DFT results

At the SevenNet-l3i5+D3(BJ) (machine-learned potential) level, Ca4ZnO5 [I4] shows a second-order elastic constant C44 of 63.02 GPa, a Hill-averaged Poisson ratio of 0.258, a longitudinal wave velocity of the polycrystalline aggregate of 7.097 km s⁻¹, a speed of sound (shear waves, polycrystal) of 4.053 km s⁻¹ and a Debye characteristic temperature from elastic data of 569.9 K.
According to DFT (PBEsol), MgZrIrIn [F-43m] has a second-order elastic constant C44 of 97.08 GPa and a Hill-averaged Poisson ratio of 0.335.
According to MACE-MPA-0+D3(BJ) (machine-learned potential), CuIn2AsS2 [I-4m2] has a second-order elastic constant C44 of 30.61 GPa, a Hill-averaged Poisson ratio of 0.354, a longitudinal wave velocity of the polycrystalline aggregate of 4.303 km s⁻¹, a speed of sound (shear waves, polycrystal) of 2.045 km s⁻¹ and a Debye characteristic temperature from elastic data of 238.9 K.
According to MACE-MPA-0 (machine-learned potential), MnFe3Co3 [R3m] has a second-order elastic constant C44 of 46.39 GPa, a Hill-averaged Poisson ratio of 0.313, a longitudinal wave velocity of the polycrystalline aggregate of 4.837 km s⁻¹, a speed of sound (shear waves, polycrystal) of 2.522 km s⁻¹ and a Debye characteristic temperature from elastic data of 376.1 K.